Computed values

[DFT-r2SCAN] Hf2AuZn16 [R3m]: volume = 15 Å³/atom
[DFT-r2SCAN] Y3Ga8 [C2/m]: bulk modulus = 81 GPa
[DFT-r2SCAN] MoRh4Pt4 [P1]: nearest neighbours (Mo–Rh) = 2.65 Å, nearest neighbours (Rh–Pt) = 2.67 Å
[DFT-r2SCAN] TaCo3Ga2 [P-3m1]: states at the Fermi level = 0.22 per eV per atom
[DFT-r2SCAN] TiNi2Ir [P4/mmm]: sizes of spin moments (with spin-orbit coupling, Ni) = 0.35 μB, net spin moment (with spin-orbit coupling) = 0.60 μB per formula unit
[DFT-r2SCAN] CaZnAl [Pnma]: interband ε2 (0.5 eV) = 31, interband ε2 (0.75 eV) = 31, interband ε2 (1 eV) = 31, interband ε2 (1.25 eV) = 24, interband ε2 (1.5 eV) = 28, interband ε2 (2 eV) = 28
[DFT-r2SCAN] Na2Ca3Cl8 [C2/m]: r2SCAN gap without the coupling = 6.24 eV
[DFT-r2SCAN] Au8In3Ga2 [C2/m]: formation energy = -0.1 eV/atom